Calculated properties

## bare α-Al2O3 (0001) substrate, C atom (bonded to 3 H and N; C-N 1.45 Å; one of 8 alike) of intact adsorbed Ta(NMe2)5, adsorption density 0.73 nm⁻²
r2SCAN on r2SCAN+rVV10 geometries results
remark: partly dissociated, with a bond stretched by over 18%; at best metastable, as a reacted form is lower
Bader charge of C (ground state): 0.31 e
Bader charge of C (with the core hole, counting its charge): -0.80 e
adsorbate's gain of Bader electrons with the core hole (which overstates the charge transfer): 0.10
range of the initial-state C 1s shifts over the like atoms (highest less lowest): 0.42 eV

## amorphous In-Ga-Zn oxide (In:Ga:Zn = 1:3:6), O atom (bonded to 1 In, 1 Ga and 2 Zn; 2.49 Å from the defect) at interstitial H (charge -1; as H on metal; nearest metals Zn at 1.7 Å, Ga at 1.9 Å, Ga at 2.8 Å, In at 2.8 Å and Zn at 2.9 Å)
r2SCAN meta-GGA results
remark: such values missed their lab check; a learned potential made the glass; usually not the lowest form at this charge
quadrupole coupling C_Q of ¹⁷O: -2.13 MHz
field-gradient asymmetry η: 0.76